Calculated properties

Fe1 Mn6 N2 Zn1(001) slab in #123
functional: DFT-r2SCAN
remark: on the MnZn side of (001), next to Mn
barrier to splitting gaseous H2 in r2SCAN: 0.33 eV
transition-state energy for splitting H2 in r2SCAN: 0.33 eV

pyrite-type ZnSe2 in Pa-3, (100) surface
functional: DFT-r2SCAN
remark: on (100), nearest to Se
barrier to splitting gaseous H2 in r2SCAN: 1.144 eV
energy of H2's fragments side by side in r2SCAN: 0.12 eV
transition-state energy for splitting H2 in r2SCAN: 1.14 eV

ordered CdTe0.8Se0.2(11-20) slab in #156
functional: DFT-r2SCAN
remark: on (11−20), next to Cd and Se
barrier to splitting gaseous H2 in r2SCAN: 1.321 eV
energy of H2's fragments side by side in r2SCAN: 1.30 eV
transition-state energy for splitting H2 in r2SCAN: 1.32 eV

chalcopyrite TlCuTe2(001) slab
functional: DFT-r2SCAN
remark: on the Te side of (001), nearest to Te
barrier to splitting gaseous H2 in r2SCAN: 0.79 eV
transition-state energy for splitting H2 in r2SCAN: 0.79 eV

Ca7Al3N2 in Cmmm, (100) surface
functional: DFT-r2SCAN
remark: on (100), with the saddle 0.02 eV below the gas
barrier to splitting gaseous H2 in r2SCAN: 0 eV

N3 Sc4 Zn1(0001) slab in #194
functional: DFT-r2SCAN
remark: on the Sc side of (0001)
barrier to splitting gaseous H2 in r2SCAN: 0 eV

In1 Mg5(0001) slab in #155
functional: DFT-r2SCAN
remark: on the Mg side of (0001), next to Mg
barrier to splitting gaseous H2 in r2SCAN: 1.019 eV
energy of H2's fragments side by side in r2SCAN: -0.21 eV
transition-state energy for splitting H2 in r2SCAN: 1.02 eV

Gd2BiO2 in I4/mmm, (101) surface
functional: DFT-r2SCAN
remark: on (101), next to Bi and Gd
barrier to splitting gaseous H2 in r2SCAN: 0.517 eV
barrier to splitting adsorbed H2 in r2SCAN: 0.62 eV
transition-state energy for splitting H2 in r2SCAN: 0.52 eV

S2 Te1 Zn3(100) slab in #44
functional: DFT-r2SCAN
remark: on (100), next to S and Zn
barrier to splitting gaseous H2 in r2SCAN: 1.085 eV
barrier to splitting adsorbed H2 in r2SCAN: 1.14 eV
transition-state energy for splitting H2 in r2SCAN: 1.09 eV
energy of H2's fragments side by side in r2SCAN: 0.85 eV

N1 Ti2 Zn1(001) slab in #63
functional: DFT-r2SCAN
remark: on (001), with the saddle 0.12 eV below the gas
barrier to splitting gaseous H2 in r2SCAN: 0 eV

Cu2 Hg1 S1 Sn1 Te3(010) slab in #8
functional: DFT-r2SCAN
remark: on the CuTe2 side of (010), next to Cu and Te
barrier to splitting gaseous H2 in r2SCAN: 0.97 eV
transition-state energy for splitting H2 in r2SCAN: 0.97 eV
energy of H2's fragments side by side in r2SCAN: 0.66 eV

Mg1 Zr2(0001) slab in #166
functional: DFT-r2SCAN
remark: on the Zr side of (0001), nearest to Zr
barrier to splitting gaseous H2 in r2SCAN: 0.019 eV

Ge2 Mg6 Si1(110) slab in #71
functional: DFT-r2SCAN
remark: on (110), next to Mg and Si
barrier to splitting gaseous H2 in r2SCAN: 0.914 eV
energy of H2's fragments side by side in r2SCAN: 0.75 eV
transition-state energy for splitting H2 in r2SCAN: 0.91 eV

Hf4 N4 Zr1(31-2) slab in #12
functional: DFT-r2SCAN
remark: on (31−2), with the saddle 0.14 eV below the gas
barrier to splitting gaseous H2 in r2SCAN: 0 eV

Ta11In4 in P2/m, (001) surface
functional: DFT-r2SCAN
remark: on the first side of (001), with the saddle 0.60 eV below the gas
barrier to splitting gaseous H2 in r2SCAN: 0 eV

YZr2N3 in Immm, (103) surface
functional: DFT-r2SCAN
remark: on (103), next to N and Zr
barrier to splitting gaseous H2 in r2SCAN: 0.429 eV
barrier to splitting adsorbed H2 in r2SCAN: 0.53 eV
transition-state energy for splitting H2 in r2SCAN: 0.43 eV
energy of H2's fragments side by side in r2SCAN: 0.08 eV

Mg8 Zr1(110) slab in #139
functional: DFT-r2SCAN
remark: on (110), nearest to Mg
barrier to splitting gaseous H2 in r2SCAN: 0.701 eV
transition-state energy for splitting H2 in r2SCAN: 0.70 eV

face-centered cubic Co(111) slab
functional: DFT-r2SCAN
remark: on (111)
barrier to splitting gaseous H2 in r2SCAN: 0.05 eV
transition-state energy for splitting H2 in r2SCAN: 0.05 eV
energy of H2's fragments side by side in r2SCAN: -1.26 eV

Ti3CSb in Cmcm, (010) surface
functional: DFT-r2SCAN
remark: on the first side of (010), with the saddle 0.26 eV below the gas
barrier to splitting gaseous H2 in r2SCAN: 0 eV

SrMg4Ag in Pmma, (001) surface
functional: DFT-r2SCAN
remark: on (001), nearest to Sr
barrier to splitting gaseous H2 in r2SCAN: 0.079 eV
transition-state energy for splitting H2 in r2SCAN: 0.08 eV

Cd4 Mg3 Zr1(001) slab in #123
functional: DFT-r2SCAN
remark: on the Mg side of (001), next to Mg
barrier to splitting gaseous H2 in r2SCAN: 1.059 eV
energy of H2's fragments side by side in r2SCAN: -0.21 eV
transition-state energy for splitting H2 in r2SCAN: 1.06 eV

Ge1 Li2 Te4 Zn1(100) slab in #82
functional: DFT-r2SCAN
remark: on (100), next to Li, Te and Zn
barrier to splitting gaseous H2 in r2SCAN: 0.818 eV
barrier to splitting adsorbed H2 in r2SCAN: 1.04 eV
transition-state energy for splitting H2 in r2SCAN: 0.82 eV
energy of H2's fragments side by side in r2SCAN: 0.22 eV

MgZn2S3 in Cmc21, (010) surface
functional: DFT-r2SCAN
remark: on (010), next to Mg and S
barrier to splitting gaseous H2 in r2SCAN: 0.872 eV
barrier to splitting adsorbed H2 in r2SCAN: 1.04 eV
transition-state energy for splitting H2 in r2SCAN: 0.87 eV
energy of H2's fragments side by side in r2SCAN: 0.86 eV

Ga2SnTe in I-42d, (110) surface
functional: DFT-r2SCAN
remark: on (110), next to Ga and Sn
barrier to splitting gaseous H2 in r2SCAN: 0.763 eV
energy of H2's fragments side by side in r2SCAN: -0.38 eV
transition-state energy for splitting H2 in r2SCAN: 0.76 eV